Calculations on strontium calcium mercury arsenide (SrCaHgAs2) (space group Cmc21, orthorhombic) with r²SCAN+rVV10 yield a quadrupole coupling size (Ca) of 1.13 MHz and a highest NQR line (Ca) of 0.242 MHz.
Calculations on Sr2PdGaN (space group P21/m) with DFT-r2SCAN yield a quadrupole coupling size (N) of 1.06 MHz and a highest NQR line (N) of 0.904 MHz.
With DFT-r2SCAN, we obtain for chromium zirconium selenide (CrZr2Se4) (space group C2/m, monoclinic) a quadrupole coupling size (Zr) of 16.0 MHz and a highest NQR line (Zr) of 4.79 MHz.
Calculations on NiPd2Zn (space group I4/mmm) with DFT-r2SCAN yield a quadrupole coupling size (Pd) of 56.9 MHz, a highest NQR line (Pd) of 17.1 MHz, a field gradient Vzz (Zn) of -0.97 ×10²¹ V/m², a field gradient's asymmetry (Zn) of 0.00, a quadrupole coupling size (Zn) of 2.87 MHz and a highest NQR line (Zn) of 0.860 MHz.
With DFT-r2SCAN, we obtain for strontium zinc zirconium sulfide (Sr2ZnZrS5) (space group Cmc21, orthorhombic) a quadrupole coupling size (Zr) of 24.3 MHz and a highest NQR line (Zr) of 7.05 MHz.
Calculations on cerium nickel germanide (CeNiGe) (space group P63/mmc, hexagonal) with DFT-r2SCAN yield a quadrupole coupling size (Ge) of 9.84 MHz and a highest NQR line (Ge) of 1.64 MHz.
Calculations on intermetallic LaGa4Al (space group Cmcm, orthorhombic) with DFT-r2SCAN yield a quadrupole coupling size (Al) of 2.77 MHz and a highest NQR line (Al) of 0.806 MHz.
Calculations on SrNbTeO6 (space group P-31c) with DFT-r2SCAN yield a quadrupole coupling size (Nb) of 1.52 MHz, a highest NQR line (Nb) of 0.253 MHz, a field gradient Vzz (Te) of 0.76 ×10²¹ V/m², a field gradient's asymmetry (Te) of 0.00, a field gradient Vzz (O) of 7.97 ×10²¹ V/m² and a field gradient's asymmetry (O) of 0.23.
With DFT-r2SCAN, we obtain for strontium gallium niobium oxide (Sr2GaNbO6) (space group I4/m, tetragonal) a quadrupole coupling size (Ga) of 1.39 MHz, a highest NQR line (Ga) of 0.697 MHz, a field gradient Vzz (Nb) of 0.43 ×10²¹ V/m², a field gradient's asymmetry (Nb) of 0.00, a quadrupole coupling size (Nb) of 3.30 MHz and a highest NQR line (Nb) of 0.550 MHz.
With DFT-r2SCAN, we obtain for TiTaGaC (space group P63mc) a quadrupole coupling size (Ta) of 618 MHz, a highest NQR line (Ta) of 133 MHz, a field gradient Vzz (Ga) of -14.2 ×10²¹ V/m², a field gradient's asymmetry (Ga) of 0.00, a quadrupole coupling size (Ga) of 58.7 MHz and a highest NQR line (Ga) of 29.4 MHz.
Calculations on Sr3SF3 (space group R-3) with DFT-r2SCAN yield a quadrupole coupling size (S) of 1.53 MHz, a highest NQR line (S) of 0.765 MHz, a field gradient Vzz (F) of -0.80 ×10²¹ V/m² and a field gradient's asymmetry (F) of 0.15.
Calculations on intermetallic Ti2Zn5Al (space group Pbam, orthorhombic) with DFT-r2SCAN yield a quadrupole coupling size (Al) of 10.1 MHz and a highest NQR line (Al) of 3.03 MHz.
Calculations on calcium ruthenium gallium nitride (Ca2RuGaN) (space group P4/mmm, tetragonal) with DFT-r2SCAN yield a quadrupole coupling size (Ru) of 184 MHz, a highest NQR line (Ru) of 55.1 MHz, a field gradient Vzz (Ga) of -3.37 ×10²¹ V/m², a field gradient's asymmetry (Ga) of 0.00, a quadrupole coupling size (Ga) of 13.9 MHz and a highest NQR line (Ga) of 6.96 MHz.
Calculations on BiYbGeO5 (space group Pbca, orthorhombic) with DFT-r2SCAN yield a quadrupole coupling size (Ge) of 18.2 MHz and a highest NQR line (Ge) of 2.87 MHz.
With r²SCAN+U, we obtain for bismuth chromium titanium oxide (BiCr2TiO8) (space group Cmmm, orthorhombic) a quadrupole coupling size (Cr) of 9.40 MHz, a highest NQR line (Cr) of 4.74 MHz, a field gradient Vzz (Ti) of -1.52 ×10²¹ V/m², a field gradient's asymmetry (Ti) of 0.60, a quadrupole coupling size (Ti) of 9.09 MHz and a highest NQR line (Ti) of 1.87 MHz.
With DFT-r2SCAN, we obtain for Ti2NiIr2AuAl2 (space group P-4m2) a quadrupole coupling size (Ni) of 16.1 MHz, a highest NQR line (Ni) of 8.03 MHz, a field gradient Vzz (Al) of 1.05 ×10²¹ V/m², a field gradient's asymmetry (Al) of 1, a quadrupole coupling size (Al) of 3.74 MHz and a highest NQR line (Al) of 0.990 MHz.